* bixbyite In$_2$O$_3$, substitutional copper on the indium site, charge 0, spin 1, on the In site with 6 O at a mean 2.18 Å, about S6 symmetry, nucleus: In with 6 O at 2.14 to 2.23 Å, 6.36 Å from the atom with the most spin, mean of 6 alike: PBEsol on HSE06 geometries (remark: the isotropic part lacks core polarization) Fermi contact hyperfine parameter a of ¹¹⁵In -1.35 MHz, axial component of the ¹¹⁵In hyperfine tensor, (A∥ − a$_{iso}$)/2 0.06 MHz
* ZnGaInO$_4$ (P2/m), fluorine interstitial, Ga and Zn ordered in rows, charge 0, spin 1/2, about Cs symmetry, nucleus: In with 6 O at 2.16 to 2.25 Å, 5.15 Å from the atom with the most spin: hybrid DFT (HSE06) (remark: the isotropic part lacks core polarization) Fermi contact hyperfine parameter a of ¹¹⁵In -7.87 MHz, axial component of the ¹¹⁵In hyperfine tensor, (A∥ − a$_{iso}$)/2 0.09 MHz